First-principles data

According to r2SCAN-D4//ωB97X-D3(BJ), IrH2F⁺ formation from gas-phase IrH2F2 (e⁻ + IrH2F2 → IrH2F⁺ + F + 2e⁻) (remark: not checked against measurements) has a reaction threshold energy from thermochemistry at 0 K of 13.74 eV.
According to B2GP-PLYP-D3(BJ)//ωB97X-D3(BJ), the gas-phase dissociative electron attachment e⁻ + SiCl(NH2)3 → Si(NH2)3 + Cl⁻ (remark: not checked against measurements) has a reaction threshold energy from thermochemistry at 0 K of 1.54 eV.
At the r2SCAN-D4//ωB97X-D3(BJ) level, SiH2(OAc)⁺ formation from gas-phase SiH3(OAc) (e⁻ + SiH3(OAc) → SiH2(OAc)⁺ + H + 2e⁻) (remark: not checked against measurements) shows a reaction threshold energy from thermochemistry at 0 K of 9.90 eV.
According to CCSD(T)//ωB97X-D3(BJ), the gas-phase dissociative electron attachment e⁻ + SnCl(OMe) → SnCl + OCH3⁻ (remark: not checked against measurements) has a reaction threshold energy from thermochemistry at 0 K of 1.99 eV.